Compound & Symmetry & Method & Remark & Relative energy vs. the Pbcn polymorph [meV per atom] \\
\hline
alpha-quartz germanium(IV) oxide & P3121 & r2SCAN meta-GGA & doubtful: it includes the strain energy of another functional's geometry & 49.85 \\
monoclinic zirconium(IV) oxide & P21/c & DFT (PBEsol) & - & -75.38 \\